Relaxed structures from a DFT study of the reaction O-H* + Ge(OMe)4 → O-Ge(OMe)3* + MeOH (first ligand exchange) on α-cristobalite SiO2(101) with 4.9 single silanols per nm²

They can include metastable forms, forms that only their symmetry keeps from distorting, and reference structures, such as a clean host or a free molecule. Many lattices were held, and may come from another functional. Learned potentials proposed many of the starting structures, and made any amorphous part.

A slab (4 C, 1 Ge, 28 H, 68 O and 32 Si atoms), relaxed in r2SCAN+rVV10 with the first 40 atoms held:
133
Lattice="12.8567 0 0 -2.0524 12.6918 0 0 0 27.5" pbc="T T F"
H 7.08 2.814 6
H 3.353 5.987 6
H -0.375 9.16 6
H 8.755 12.333 6
H 1.73 0.184 6.474
H 10.859 3.357 6.474
H 7.132 6.53 6.474
H 3.405 9.703 6.474
O 5.86 1.102 7.332
O 2.133 4.275 7.332
O 11.262 7.448 7.332
O 7.535 10.621 7.332
Si 6.589 2.542 7.355
Si 2.862 5.715 7.355
Si -0.866 8.888 7.355
Si 8.264 12.061 7.355
Si 2.254 0.294 7.843
O 9.266 0.518 7.774
Si 11.383 3.467 7.843
O 5.539 3.691 7.774
Si 7.656 6.64 7.843
O 1.812 6.864 7.774
Si 3.929 9.813 7.843
O 10.942 10.037 7.774
O 0 2.816 7.898
O 9.129 5.989 7.898
O 5.402 9.162 7.898
O 1.675 12.335 7.898
Si 5.232 0.017 8.345
O 2.383 1.84 8.29
Si 1.505 3.19 8.345
O 11.512 5.013 8.29
Si 10.634 6.363 8.345
O 7.785 8.186 8.29
Si 6.907 9.536 8.345
O 4.058 11.358 8.29
O 7.806 2.577 8.414
O 4.078 5.75 8.414
O 0.351 8.923 8.414
O 9.48 12.096 8.414
Si 10.775 11.237 8.847
Si 9.108 1.718 8.852
O 10.407 2.677 8.866
Si 5.379 4.896 8.851
O 6.683 5.848 8.866
Si 1.648 8.066 8.855
O 2.955 9.018 8.866
O -0.773 12.188 8.867
O 1.551 3.83 9.824
O 10.635 6.998 9.832
O 6.98 10.169 9.818
O 5.244 0.616 9.851
O 10.525 10.656 10.328
O 8.932 1.136 10.351
O 5.19 4.343 10.357
O 1.434 7.501 10.353
O 0.114 2.131 11.21
O 5.487 8.529 11.237
Si 4.633 0.378 11.329
Si 0.888 3.553 11.264
O 9.232 5.344 11.304
Si 10.01 6.765 11.3
Si 6.306 9.927 11.252
O 1.796 11.657 11.358
O 5.29 11.155 11.521
O -0.142 4.747 11.608
O 3.646 1.605 11.691
O 8.993 7.962 11.673
Si 11.089 10.836 11.833
Si 9.444 1.344 11.873
Si 5.689 4.555 11.882
Si 1.949 7.671 11.88
O -0.313 10.153 11.929
O 3.43 7.046 12.033
O 10.915 0.725 12.104
O 7.147 3.903 12.109
O -1.6 12.4 12.213
Si 12.47 1.079 12.343
O 9.539 2.907 12.256
O 5.814 6.114 12.298
O 2.067 9.222 12.324
O 5.817 0.371 12.44
O 2.036 3.55 12.402
Si 8.69 4.276 12.397
O 11.203 6.768 12.392
Si 4.952 7.479 12.356
O 7.447 9.939 12.392
Si 1.174 10.575 12.398
Si 5.115 12.216 12.725
O 8.407 0.561 12.843
Si 3.39 2.761 12.8
O 4.643 3.788 12.846
Si -0.355 5.877 12.752
O 0.934 6.852 12.841
Si 8.787 9.117 12.8
O 10.059 10.109 12.841
O -0.161 1.75 13.815
O 5.164 8.126 13.836
O 8.817 4.87 13.904
H 5.024 9.081 13.93
O 1.056 11.157 13.893
O 4.986 11.32 14.076
H 0.73 1.657 14.181
H 9.704 5.112 14.202
O -0.693 5.155 14.173
O 3.113 2.152 14.275
H -0.386 4.247 14.281
O 8.62 8.509 14.291
H 7.817 7.998 14.443
H 1.779 11.491 14.447
H 3.9 1.863 14.775
H 7.367 2.206 14.863
H 6.069 3.421 14.921
H 5.373 11.659 14.909
C 6.526 2.585 15.447
O 5.505 1.568 15.578
O 2.565 11.742 16.111
H 1.807 9.854 16.24
H 3.584 9.918 16.234
H 6.877 2.919 16.429
O 5.43 12.383 16.476
C 2.675 10.399 16.611
Ge 5.809 0.222 16.655
H 7.218 11.863 17.31
C 6.161 11.811 17.575
H 2.673 10.384 17.706
H 5.878 10.764 17.719
H 4.212 2.144 18.342
O 5.625 0.598 18.36
H 3.531 0.499 18.454
H 5.983 12.37 18.495
C 4.361 1.143 18.761
H 4.376 1.21 19.849

A slab (4 C, 1 Ge, 28 H, 68 O and 32 Si atoms), relaxed in r2SCAN+rVV10 with the first 40 atoms held:
133
Lattice="12.8567 0 0 -2.0524 12.6918 0 0 0 27.5" pbc="T T F"
H 7.08 2.814 6
H 3.353 5.987 6
H -0.375 9.16 6
H 8.755 12.333 6
H 1.73 0.184 6.474
H 10.859 3.357 6.474
H 7.132 6.53 6.474
H 3.405 9.703 6.474
O 5.86 1.102 7.332
O 2.133 4.275 7.332
O 11.262 7.448 7.332
O 7.535 10.621 7.332
Si 6.589 2.542 7.355
Si 2.862 5.715 7.355
Si -0.866 8.888 7.355
Si 8.264 12.061 7.355
Si 2.254 0.294 7.843
O 9.266 0.518 7.774
Si 11.383 3.467 7.843
O 5.539 3.691 7.774
Si 7.656 6.64 7.843
O 1.812 6.864 7.774
Si 3.929 9.813 7.843
O 10.942 10.037 7.774
O 0 2.816 7.898
O 9.129 5.989 7.898
O 5.402 9.162 7.898
O 1.675 12.335 7.898
Si 5.232 0.017 8.345
O 2.383 1.84 8.29
Si 1.505 3.19 8.345
O 11.512 5.013 8.29
Si 10.634 6.363 8.345
O 7.785 8.186 8.29
Si 6.907 9.536 8.345
O 4.058 11.358 8.29
O 7.806 2.577 8.414
O 4.078 5.75 8.414
O 0.351 8.923 8.414
O 9.48 12.096 8.414
Si 9.111 1.724 8.845
Si 1.643 8.065 8.848
Si 10.775 11.237 8.849
O 10.41 2.681 8.864
Si 5.378 4.894 8.86
O 6.682 5.848 8.866
O 2.956 9.01 8.87
O -0.772 12.186 8.868
O 1.559 3.824 9.828
O 10.675 7.017 9.818
O 6.935 10.127 9.848
O 5.277 0.607 9.851
O 8.952 1.154 10.343
O 1.365 7.49 10.332
O 10.514 10.666 10.335
O 5.194 4.354 10.376
O 0.164 2.082 11.204
O 9.202 5.338 11.184
Si 4.64 0.318 11.306
Si 0.916 3.514 11.269
Si 10.01 6.739 11.253
O 5.479 8.501 11.329
Si 6.306 9.898 11.315
O 1.807 11.591 11.265
O 3.621 1.526 11.648
O -0.139 4.685 11.625
O 8.994 7.932 11.625
O 5.335 11.146 11.642
Si 1.896 7.625 11.849
Si 11.073 10.817 11.845
Si 9.457 1.397 11.861
Si 5.668 4.527 11.918
O 3.371 6.981 11.935
O -0.319 10.149 11.917
O 10.916 0.759 12.117
O 7.156 3.936 12.135
O 9.575 2.964 12.234
Si 8.704 4.318 12.346
O 2.045 9.167 12.322
Si 1.185 10.547 12.347
O -1.628 12.369 12.271
Si 12.477 1.073 12.359
O 2.071 3.521 12.403
O 5.741 6.081 12.377
O 11.172 6.7 12.378
Si 4.856 7.433 12.38
O 7.47 9.892 12.438
O 5.789 0.327 12.451
O 8.382 0.673 12.811
Si 3.392 2.66 12.78
O 4.655 3.673 12.85
Si -0.38 5.823 12.75
O 0.898 6.814 12.836
Si 8.8 9.04 12.793
O 10.062 10.051 12.844
Si 5.139 12.277 12.786
O -0.143 1.781 13.813
O 8.926 5.029 13.801
O 1.21 11.214 13.816
O 4.87 8.068 13.881
H 9.839 5.016 14.129
H 4.16 8.681 14.14
H 0.758 1.707 14.162
O 3.06 1.967 14.214
O -0.734 5.111 14.175
H 8.592 7.355 14.231
O 8.596 8.321 14.234
O 5.169 11.562 14.222
H -0.43 4.2 14.283
H 1.879 10.849 14.43
H 3.525 1.151 14.456
H 6.127 1.692 14.664
H 6.09 9.481 14.932
O 3.137 10.009 15.34
O 5.243 0.071 15.649
C 5.903 1.34 15.678
Ge 4.29 11.331 15.717
O 5.93 9.842 15.819
H 2.196 8.327 16.04
H 6.843 1.313 16.244
H 5.235 2.065 16.152
C 2.503 9.304 16.419
H 5.436 7.954 16.562
H 7.145 8.447 16.737
C 6.109 8.789 16.775
H 1.618 9.849 16.762
H 3.19 9.165 17.258
O 4.811 11.405 17.408
H 5.892 9.218 17.751
H 2.93 11.894 18.22
H 6.196 0.493 18.288
C 3.996 12.103 18.35
H 4.309 11.761 19.339

A slab (4 C, 1 Ge, 28 H, 68 O and 32 Si atoms), relaxed in r2SCAN+rVV10 with the first 40 atoms held:
133
Lattice="12.8567 0 0 -2.0524 12.6918 0 0 0 27.5" pbc="T T F"
H 7.08 2.814 6
H 3.353 5.987 6
H -0.375 9.16 6
H 8.755 12.333 6
H 1.73 0.184 6.474
H 10.859 3.357 6.474
H 7.132 6.53 6.474
H 3.405 9.703 6.474
O 5.86 1.102 7.332
O 2.133 4.275 7.332
O 11.262 7.448 7.332
O 7.535 10.621 7.332
Si 6.589 2.542 7.355
Si 2.862 5.715 7.355
Si -0.866 8.888 7.355
Si 8.264 12.061 7.355
Si 2.254 0.294 7.843
O 9.266 0.518 7.774
Si 11.383 3.467 7.843
O 5.539 3.691 7.774
Si 7.656 6.64 7.843
O 1.812 6.864 7.774
Si 3.929 9.813 7.843
O 10.942 10.037 7.774
O 0 2.816 7.898
O 9.129 5.989 7.898
O 5.402 9.162 7.898
O 1.675 12.335 7.898
Si 5.232 0.017 8.345
O 2.383 1.84 8.29
Si 1.505 3.19 8.345
O 11.512 5.013 8.29
Si 10.634 6.363 8.345
O 7.785 8.186 8.29
Si 6.907 9.536 8.345
O 4.058 11.358 8.29
O 7.806 2.577 8.414
O 4.078 5.75 8.414
O 0.351 8.923 8.414
O 9.48 12.096 8.414
Si 10.776 11.238 8.845
Si 9.109 1.722 8.851
O 10.409 2.678 8.865
Si 5.378 4.893 8.856
O 6.682 5.848 8.865
Si 1.645 8.065 8.855
O 2.956 9.012 8.868
O -0.773 12.188 8.868
O 5.26 0.646 9.833
O 1.554 3.835 9.82
O 10.696 7.008 9.819
O 6.916 10.117 9.858
O 10.51 10.662 10.326
O 8.949 1.156 10.358
O 5.205 4.317 10.357
O 1.39 7.511 10.35
O 0.159 2.1 11.204
O 9.227 5.319 11.187
Si 10.031 6.723 11.25
Si 4.639 0.356 11.295
Si 0.909 3.533 11.261
Si 6.329 9.891 11.346
O 1.87 11.598 11.256
O 5.524 8.495 11.417
O -0.145 4.705 11.614
O 9.011 7.922 11.599
O 3.595 1.531 11.673
O 5.351 11.125 11.706
O -0.273 10.164 11.849
Si -1.738 10.823 11.815
Si 9.471 1.375 11.876
Si 5.687 4.507 11.893
O 3.398 6.986 11.947
Si 1.93 7.642 11.871
O 10.935 0.746 12.114
O 7.173 3.904 12.122
O -1.602 12.375 12.239
O 9.583 2.941 12.262
Si 8.717 4.3 12.343
O 5.779 6.057 12.324
Si 1.217 10.57 12.336
O 5.829 0.412 12.396
Si 12.497 1.072 12.353
O 2.067 3.554 12.387
O 11.179 6.71 12.389
Si 4.882 7.405 12.441
O 2.056 9.183 12.357
O 7.535 9.91 12.433
Si 8.863 9.048 12.746
O 8.419 0.628 12.848
Si 3.38 2.694 12.786
O 4.671 3.672 12.835
Si -0.363 5.837 12.75
O 0.913 6.823 12.839
O 10.134 10.033 12.829
Si 5.12 12.294 12.791
O -0.116 1.76 13.812
O 8.937 5.025 13.797
O 1.163 11.322 13.754
O 4.767 7.938 13.946
H 9.849 4.989 14.126
H 0.789 1.689 14.157
O 3.03 2.076 14.242
O -0.727 5.116 14.17
H 8.72 7.327 14.164
O 8.686 8.294 14.193
H -0.38 4.224 14.299
O 4.938 11.64 14.262
H 6.567 2.107 14.436
H 5.457 8.394 14.496
H 1.645 11.052 14.564
H 3.674 1.477 14.665
H 7.337 8.878 15.14
H 3.325 9.042 15.316
C 6.105 2.058 15.426
O 5.239 0.909 15.539
O 6.482 9.126 15.542
H 5.479 2.94 15.562
Ge 3.997 12.036 15.664
O 2.641 10.935 15.914
H 6.885 2.04 16.194
C 2.921 9.548 16.196
H 1.972 9.092 16.48
C 6.492 8.725 16.91
H 5.965 7.772 17.044
H 3.626 9.459 17.028
O 5.096 11.979 17.028
H 7.516 8.619 17.278
H 5.994 9.501 17.495
H 6.132 0.585 18.33
C 4.526 12.276 18.306
H 3.758 11.545 18.586
H 5.338 12.234 19.034

A slab (4 C, 1 Ge, 28 H, 68 O and 32 Si atoms), relaxed in r2SCAN+rVV10 with the first 40 atoms held:
133
Lattice="12.8567 0 0 -2.0524 12.6918 0 0 0 27.5" pbc="T T F"
H 7.08 2.814 6
H 3.353 5.987 6
H -0.375 9.16 6
H 8.755 12.333 6
H 1.73 0.184 6.474
H 10.859 3.357 6.474
H 7.132 6.53 6.474
H 3.405 9.703 6.474
O 5.86 1.102 7.332
O 2.133 4.275 7.332
O 11.262 7.448 7.332
O 7.535 10.621 7.332
Si 6.589 2.542 7.355
Si 2.862 5.715 7.355
Si -0.866 8.888 7.355
Si 8.264 12.061 7.355
Si 2.254 0.295 7.843
O 9.267 0.518 7.773
Si 11.383 3.467 7.843
O 5.539 3.691 7.773
Si 7.656 6.64 7.843
O 1.812 6.864 7.773
Si 3.929 9.813 7.843
O 10.941 10.037 7.773
O 0 2.816 7.898
O 9.129 5.989 7.898
O 5.402 9.162 7.898
O 1.675 12.335 7.898
Si 5.232 0.017 8.345
O 2.383 1.84 8.29
Si 1.505 3.19 8.345
O 11.512 5.013 8.29
Si 10.634 6.363 8.345
O 7.785 8.186 8.29
Si 6.907 9.536 8.345
O 4.058 11.358 8.29
O 7.806 2.577 8.414
O 4.078 5.75 8.414
O 0.351 8.923 8.414
O 9.481 12.096 8.414
Si 10.776 11.239 8.846
Si 9.107 1.719 8.851
O 10.408 2.677 8.864
Si 5.375 4.889 8.853
O 6.68 5.843 8.867
Si 1.651 8.067 8.852
O 2.956 9.019 8.868
O -0.771 12.187 8.868
O 5.296 0.642 9.83
O 1.557 3.835 9.822
O 10.656 6.983 9.838
O 6.911 10.171 9.83
O 8.937 1.135 10.345
O 5.152 4.293 10.339
O 10.53 10.667 10.334
O 1.444 7.514 10.358
O 0.15 2.106 11.195
O 1.841 11.632 11.244
Si 4.669 0.362 11.285
Si 0.906 3.536 11.259
O 9.205 5.331 11.277
Si 10.009 6.735 11.296
O 5.562 8.471 11.291
Si 6.31 9.91 11.306
O 3.617 1.548 11.61
O -0.135 4.717 11.616
O 9.023 7.953 11.666
O 5.275 11.087 11.694
Si -1.753 10.837 11.834
Si 9.441 1.35 11.87
Si 5.669 4.468 11.864
Si 1.955 7.679 11.885
O -0.285 10.173 11.92
O 7.137 3.824 12.035
O 10.919 0.732 12.092
O 3.427 7.041 12.057
O 9.558 2.917 12.243
Si 12.467 1.083 12.339
O 5.788 6.025 12.261
O 2.066 9.227 12.35
Si 1.218 10.607 12.326
O -1.605 12.394 12.252
O 5.81 0.378 12.424
O 2.064 3.546 12.392
Si 8.656 4.254 12.364
O 11.186 6.701 12.413
Si 4.974 7.417 12.371
O 7.513 9.95 12.382
Si 3.38 2.67 12.748
O 8.406 0.579 12.831
O 4.637 3.683 12.844
Si -0.339 5.851 12.752
O 0.919 6.868 12.835
Si 8.821 9.1 12.799
Si 5.105 12.246 12.825
O 10.123 10.06 12.855
O -0.168 1.797 13.795
O 5.192 8.078 13.834
O 1.271 11.376 13.762
O 8.708 4.875 13.862
H 0.744 1.779 14.122
H 3.321 1.007 14.222
O 3.039 1.931 14.164
H -0.505 4.178 14.22
O -0.555 5.143 14.206
H 9.542 5.236 14.18
O 8.652 8.471 14.282
O 5.013 11.66 14.321
H 2.899 5.592 14.477
H 4.502 7.86 14.495
H 7.767 8.156 14.498
H 0.978 10.785 14.487
H 4.475 10.884 14.529
H -1.269 9.054 14.895
O 3.033 7.451 15.328
C 2.598 6.08 15.407
H -0.455 7.548 15.373
O 0.7 9.302 15.402
H 1.513 6 15.498
C -0.555 8.614 15.592
O 3.348 10.046 16.033
Ge 2.182 8.743 16.165
H 3.082 5.584 16.253
H 2.256 11.818 16.268
H -0.908 8.746 16.617
H 3.973 11.862 16.721
C 3.065 11.261 16.751
O 1.744 8.293 17.805
H 2.793 11.051 17.791
H 3.295 6.946 18.243
C 2.795 7.827 18.659
H 3.543 8.608 18.834
H 2.336 7.555 19.61

A slab (4 C, 1 Ge, 28 H, 68 O and 32 Si atoms), relaxed in r2SCAN+rVV10 with the first 40 atoms held:
133
Lattice="12.8567 0 0 -2.0524 12.6918 0 0 0 27.5" pbc="T T F"
H 7.08 2.814 6
H 3.353 5.987 6
H -0.375 9.16 6
H 8.755 12.333 6
H 1.73 0.184 6.474
H 10.859 3.357 6.474
H 7.132 6.53 6.474
H 3.405 9.703 6.474
O 5.86 1.102 7.332
O 2.133 4.275 7.332
O 11.262 7.448 7.332
O 7.535 10.621 7.332
Si 6.589 2.542 7.355
Si 2.862 5.715 7.355
Si -0.866 8.888 7.355
Si 8.264 12.061 7.355
Si 2.254 0.295 7.843
O 9.267 0.518 7.773
Si 11.383 3.467 7.843
O 5.539 3.691 7.773
Si 7.656 6.64 7.843
O 1.812 6.864 7.773
Si 3.929 9.813 7.843
O 10.941 10.037 7.773
O 0 2.816 7.898
O 9.129 5.989 7.898
O 5.402 9.162 7.898
O 1.675 12.335 7.898
Si 5.232 0.017 8.345
O 2.383 1.84 8.29
Si 1.505 3.19 8.345
O 11.512 5.013 8.29
Si 10.634 6.363 8.345
O 7.785 8.186 8.29
Si 6.907 9.536 8.345
O 4.058 11.358 8.29
O 7.806 2.577 8.414
O 4.078 5.75 8.414
O 0.351 8.923 8.414
O 9.481 12.096 8.414
Si 9.111 1.722 8.848
Si 10.773 11.237 8.848
O 10.409 2.682 8.864
Si 5.379 4.892 8.852
O 6.68 5.848 8.865
Si 1.649 8.065 8.854
O 2.954 9.019 8.867
O -0.773 12.185 8.868
O 5.247 0.622 9.848
O 1.537 3.841 9.817
O 10.676 7.013 9.819
O 6.921 10.162 9.832
O 8.96 1.149 10.349
O 5.198 4.308 10.35
O 10.497 10.662 10.33
O 1.448 7.492 10.353
O 0.148 2.122 11.23
O 9.193 5.355 11.204
Si 4.611 0.378 11.315
Si 0.888 3.563 11.26
Si 9.998 6.76 11.253
O 5.47 8.539 11.304
Si 6.278 9.945 11.293
O 1.76 11.661 11.299
O -0.163 4.743 11.603
O 8.983 7.963 11.593
O 5.294 11.178 11.628
O 3.612 1.602 11.666
Si 11.052 10.824 11.84
Si 9.457 1.392 11.872
Si 5.687 4.529 11.879
Si 1.928 7.674 11.889
O -0.342 10.155 11.913
O 10.919 0.769 12.149
O 7.16 3.915 12.132
O 3.401 7.054 12.106
O 9.577 2.964 12.228
O 5.799 6.097 12.242
O -1.636 12.379 12.248
O 2.038 9.23 12.314
O 5.775 0.379 12.445
Si 12.482 1.089 12.374
O 2.054 3.611 12.375
Si 8.705 4.314 12.351
O 11.151 6.745 12.389
Si 4.936 7.457 12.391
O 7.455 9.949 12.401
Si 1.149 10.586 12.353
Si -0.388 5.874 12.742
O 8.385 0.661 12.825
Si 3.368 2.756 12.781
O 4.653 3.745 12.848
O 0.886 6.866 12.834
Si 8.762 9.07 12.757
O 10.042 10.056 12.847
Si 5.109 12.299 12.788
O -0.105 1.764 13.837
O 8.927 5.003 13.817
O 1.116 11.219 13.837
O 5.066 8.065 13.895
H 0.821 1.752 14.13
H 9.84 4.978 14.142
O 2.989 2.137 14.227
O -0.741 5.154 14.164
H 8.695 7.402 14.248
H 5.958 8.288 14.193
O 8.435 8.329 14.17
H -0.375 4.272 14.306
O 5.101 11.657 14.268
H 1.85 11.011 14.451
H 4.345 11.135 14.589
H 3.642 1.583 14.707
H 5.882 2.5 14.846
H 6.979 1.232 15.435
O 4.923 0.875 15.635
C 6.054 1.774 15.642
H 3.129 8.742 15.563
O 2.984 10.78 15.704
H -0.005 12.119 15.934
C 2.76 9.474 16.282
H 1.694 9.323 16.465
H 6.13 2.295 16.6
H 5.656 11.903 16.631
H 2.196 1.011 16.743
Ge 2.813 12.216 16.77
C 0.111 12.62 16.9
H 3.31 9.369 17.221
H -0.739 12.376 17.537
O 1.286 12.17 17.601
C 5.373 11.734 17.673
H 5.423 10.662 17.885
O 4.061 12.238 17.982
H 6.072 12.257 18.327

A slab (4 C, 1 Ge, 28 H, 68 O and 32 Si atoms), relaxed in r2SCAN+rVV10 with the first 40 atoms held:
133
Lattice="12.8567 0 0 -2.0524 12.6918 0 0 0 27.5" pbc="T T F"
H 7.08 2.814 6
H 3.353 5.987 6
H -0.375 9.16 6
H 8.755 12.333 6
H 1.73 0.184 6.474
H 10.859 3.357 6.474
H 7.132 6.53 6.474
H 3.405 9.703 6.474
O 5.86 1.102 7.332
O 2.133 4.275 7.332
O 11.262 7.448 7.332
O 7.535 10.621 7.332
Si 6.589 2.542 7.355
Si 2.862 5.715 7.355
Si -0.866 8.888 7.355
Si 8.264 12.061 7.355
Si 2.254 0.295 7.843
O 9.267 0.518 7.773
Si 11.383 3.467 7.843
O 5.539 3.691 7.773
Si 7.656 6.64 7.843
O 1.812 6.864 7.773
Si 3.929 9.813 7.843
O 10.941 10.037 7.773
O 0 2.816 7.898
O 9.129 5.989 7.898
O 5.402 9.162 7.898
O 1.675 12.335 7.898
Si 5.232 0.017 8.345
O 2.383 1.84 8.29
Si 1.505 3.19 8.345
O 11.512 5.013 8.29
Si 10.634 6.363 8.345
O 7.785 8.186 8.29
Si 6.907 9.536 8.345
O 4.058 11.358 8.29
O 7.806 2.577 8.414
O 4.078 5.75 8.414
O 0.351 8.923 8.414
O 9.481 12.096 8.414
Si 1.646 8.065 8.849
Si 9.108 1.722 8.851
O 10.41 2.677 8.863
Si 5.377 4.89 8.853
O 6.679 5.849 8.866
O 2.955 9.015 8.869
Si 10.781 11.239 8.852
O -0.772 12.193 8.866
O 5.26 0.645 9.827
O 1.552 3.838 9.82
O 10.677 7.012 9.819
O 6.896 10.133 9.853
O 5.186 4.297 10.345
O 1.399 7.489 10.336
O 8.938 1.161 10.355
O 10.576 10.672 10.351
O 0.14 2.124 11.206
O 9.183 5.355 11.196
Si 4.627 0.392 11.285
Si 0.892 3.557 11.258
Si 9.997 6.754 11.251
Si 6.288 9.94 11.338
O 1.82 11.651 11.293
O 5.472 8.543 11.407
O 3.575 1.58 11.604
O -0.161 4.734 11.597
O 8.994 7.969 11.592
O 5.316 11.176 11.702
Si 9.44 1.399 11.878
Si 5.669 4.504 11.878
Si 1.921 7.645 11.857
Si -1.753 10.857 11.872
O 3.383 6.98 11.99
O -0.28 10.229 12.042
O 10.907 0.77 12.118
O 7.149 3.899 12.108
O 9.569 2.97 12.244
Si 8.685 4.317 12.344
O 5.778 6.068 12.255
O 2.067 9.194 12.296
O -1.631 12.417 12.28
O 5.8 0.481 12.388
Si 12.46 1.113 12.361
O 2.043 3.583 12.396
O 11.151 6.729 12.386
Si 4.886 7.409 12.408
O 7.482 9.94 12.436
Si 1.258 10.593 12.39
Si 3.361 2.708 12.747
Si -0.39 5.859 12.739
O 8.395 0.655 12.85
O 4.633 3.705 12.835
O 0.883 6.855 12.825
Si 8.809 9.07 12.767
O 10.072 10.078 12.844
Si 5.073 12.343 12.81
O -0.169 1.83 13.812
O 8.881 5.038 13.8
O 4.849 7.889 13.947
O 1.423 11.258 13.861
H 0.739 1.789 14.149
O 3.022 1.982 14.169
H 9.781 5.007 14.154
O -0.719 5.135 14.163
H 8.623 7.364 14.194
O 8.604 8.33 14.199
H 3.384 1.095 14.296
H -0.433 4.217 14.255
O 4.768 11.768 14.281
H 5.481 8.5 14.359
H 2.015 10.796 14.49
H 5.276 11.029 14.67
H 2.507 7.639 14.92
H 1.046 8.648 15.047
C 1.988 8.383 15.528
O 2.773 9.589 15.614
O 5.651 9.742 15.75
H 7.691 9.894 15.862
H 4.151 6.538 16.398
H 1.78 7.974 16.521
C 6.837 10.069 16.513
H 3.825 12.588 16.506
H 5.794 7.138 16.702
Ge 4.144 9.599 16.724
H 6.801 11.113 16.834
H 2.29 11.896 17.094
C 4.813 6.966 17.157
H 6.918 9.424 17.393
C 3.325 12.13 17.364
O 4.264 8.168 17.716
O 4.021 10.955 17.81
H 4.919 6.261 17.982
H 5.377 0.136 18.202

A slab (4 C, 1 Ge, 28 H, 68 O and 32 Si atoms), relaxed in r2SCAN+rVV10 with the first 40 atoms held:
133
Lattice="12.8567 0 0 -2.0524 12.6918 0 0 0 27.5" pbc="T T F"
H 7.08 2.814 6
H 3.353 5.987 6
H -0.375 9.16 6
H 8.755 12.333 6
H 1.73 0.184 6.474
H 10.859 3.357 6.474
H 7.132 6.53 6.474
H 3.405 9.703 6.474
O 5.86 1.102 7.332
O 2.133 4.275 7.332
O 11.262 7.448 7.332
O 7.535 10.621 7.332
Si 6.589 2.542 7.355
Si 2.862 5.715 7.355
Si -0.866 8.888 7.355
Si 8.264 12.061 7.355
Si 2.254 0.294 7.843
O 9.266 0.518 7.774
Si 11.383 3.467 7.843
O 5.539 3.691 7.774
Si 7.656 6.64 7.843
O 1.812 6.864 7.774
Si 3.929 9.813 7.843
O 10.942 10.037 7.774
O 0 2.816 7.898
O 9.129 5.989 7.898
O 5.402 9.162 7.898
O 1.675 12.335 7.898
Si 5.232 0.017 8.345
O 2.383 1.84 8.29
Si 1.505 3.19 8.345
O 11.512 5.013 8.29
Si 10.634 6.363 8.345
O 7.785 8.186 8.29
Si 6.907 9.536 8.345
O 4.058 11.358 8.29
O 7.806 2.577 8.414
O 4.078 5.75 8.414
O 0.351 8.923 8.414
O 9.48 12.096 8.414
Si 9.103 1.72 8.848
O 10.411 2.67 8.868
Si 5.38 4.893 8.852
O 6.681 5.851 8.865
Si 1.648 8.062 8.852
O 2.953 9.017 8.868
Si 10.779 11.24 8.852
O -0.772 12.191 8.869
O 5.23 0.645 9.835
O 1.56 3.825 9.825
O 10.691 7.012 9.819
O 6.928 10.16 9.836
O 8.876 1.151 10.342
O 5.211 4.309 10.347
O 1.432 7.457 10.335
O 10.563 10.687 10.356
O 0.182 2.107 11.24
O 9.287 5.277 11.185
Si 4.637 0.402 11.32
Si 0.935 3.543 11.279
Si 10.036 6.71 11.253
O 5.478 8.508 11.273
Si 6.283 9.912 11.294
O 1.83 11.659 11.327
O -0.124 4.72 11.614
O 8.984 7.883 11.603
O 3.612 1.589 11.708
O 5.298 11.131 11.665
Si 9.443 1.327 11.845
Si 5.722 4.525 11.87
Si 1.949 7.638 11.858
Si 11.086 10.836 11.881
O 10.913 0.671 11.957
O 3.417 6.997 12.039
O -0.299 10.195 12.029
O 7.2 3.908 12.09
O 5.841 6.094 12.239
O 2.074 9.198 12.24
Si 12.429 1.088 12.337
O 9.585 2.884 12.261
Si 8.748 4.263 12.338
O 5.848 0.437 12.389
O 2.087 3.582 12.406
O 11.19 6.729 12.387
Si 4.938 7.429 12.362
O 7.465 9.879 12.405
Si 1.239 10.576 12.373
O -1.66 12.381 12.357
Si -0.351 5.853 12.746
Si 8.786 9.012 12.742
Si 3.424 2.757 12.827
O 4.694 3.756 12.84
O 0.913 6.859 12.837
O 10.055 10.015 12.829
Si 5.105 12.278 12.8
O 8.456 0.55 12.859
O 12.546 1.864 13.762
O 8.967 4.987 13.789
O 5.003 8.054 13.859
O 1.416 11.179 13.867
H 9.879 4.965 14.119
O -0.7 5.133 14.169
H 8.64 7.339 14.211
H 5.861 8.34 14.191
O 8.55 8.302 14.191
O 3.293 2.19 14.329
H -0.366 4.232 14.275
O 4.952 11.646 14.284
H 12.323 1.306 14.538
H 0.678 10.965 14.475
H 4.116 11.201 14.464
H 2.518 1.677 14.599
H 8.093 12.41 14.835
H -0.451 8.63 14.957
H 9.014 10.906 15.047
O -0.784 10.612 15.314
H 10.717 9.018 15.356
C 8.781 11.876 15.493
C -1.097 9.232 15.599
O 9.969 12.685 15.628
O 1.772 0.581 16.143
H 1.642 12.443 16.168
Ge -1.419 11.947 16.265
H 8.309 11.729 16.468
H -0.896 8.998 16.647
C 3.055 0.393 16.78
H 3.516 1.377 16.854
H 0.886 12.653 17.779
O -1.66 11.328 17.891
H 9.645 12.595 18.515
C 10.623 12.23 18.844
H 0.474 0.398 19.026
H 10.5 11.675 19.775
